{"compound": "GaAl7N8", "space_group": "#8", "system": "beryllium-on-gallium substitution, atomically ordered alloy", "method": "DD-RSH-CAM", "distance from the Be atom to its nearest neighbour, N (charge +1) [Å]": 1.66, "displacement of the Be atom from the lattice site (charge +1) [Å]": 0.53}